Simulation summary

FeSb3(PO4)6 (R3)
functional: r²SCAN+U
electron density of states mass: 8.5 m_e
effective density of conduction states at 300 K: 6.2e+20 per cm³
distance to the next conduction band of its spin: 0.00 eV
distance to the conduction bottom of the other spin: 0.11 eV
hole mass: 11 m_e
hole density of states mass: 10 m_e

Rb4Br3F (P2/c)
functional: r²SCAN+rVV10
electron density of states mass: 0.40 m_e
effective density of conduction states at 300 K: 6.4e+18 per cm³
distance to the next conduction band: 1.19 eV
hole mass: 5.2 m_e
hole density of states mass: 4.6 m_e
effective density of valence states at 300 K: 2.5e+20 per cm³

Ca2Sn2S5 (Cmc21)
functional: r²SCAN+rVV10
electron density of states mass: 1.0 m_e
effective density of conduction states at 300 K: 2.5e+19 per cm³
distance to the next conduction band: 0.18 eV
hole mass: 2.2 m_e
hole density of states mass: 4.8 m_e
effective density of valence states at 300 K: 2.6e+20 per cm³

Tl3Mg2SnCl9 (P-3m1)
functional: r²SCAN+rVV10
electron density of states mass: 1.1 m_e
effective density of conduction states at 300 K: 2.7e+19 per cm³
distance to the next conduction band: 0.16 eV
hole mass: 3.1 m_e
hole density of states mass: 6.0 m_e
effective density of valence states at 300 K: 3.7e+20 per cm³

CaMo2O4 (Pnma)
functional: r²SCAN+U
electron density of states mass: 5.6 m_e
effective density of conduction states at 300 K: 3.3e+20 per cm³
distance to the next conduction band of its spin: 0.00 eV
hole mass: 16 m_e
hole density of states mass: 14 m_e
effective density of valence states at 300 K: 1.3e+21 per cm³

ZnSnF4 (P1)
functional: r2SCAN
electron density of states mass: 1.6 m_e
effective density of conduction states at 300 K: 5e+19 per cm³
distance to the next conduction band: 0.33 eV
hole mass: 2.0 m_e
hole density of states mass: 4.2 m_e
effective density of valence states at 300 K: 2.2e+20 per cm³

(C4H6O4)(CH4N2S)2 (P-1)
functional: r²SCAN+rVV10
electron density of states mass: 8.8 m_e
effective density of conduction states at 300 K: 6.6e+20 per cm³
distance to the next conduction band: 1.49 eV
hole mass: 3.3 m_e
hole density of states mass: 8.0 m_e
effective density of valence states at 300 K: 5.6e+20 per cm³

NH4Li(NH3)4PNH2S3·NH3 (P-1)
functional: r²SCAN+rVV10
electron density of states mass: 0.65 m_e
effective density of conduction states at 300 K: 1.3e+19 per cm³
distance to the next conduction band: 0.34 eV
hole mass: 8.0 m_e
hole density of states mass: 6.5 m_e
effective density of valence states at 300 K: 4.2e+20 per cm³